DFT results

crystal, symmetry, system, theory, remark, calculated electronic band gap [eV]
ordered MoS1.5Te0.5, P3m1, +1% uniaxial strain along [11-20], rVV10, doubtful: the gap is so narrow that the bands may be crossed or inverted, 0.1